Computed values

DFT (LDA) gives Ga4Co3 (0001) (R-3m) (12.8 Å film) a work function φ of 4.92 eV.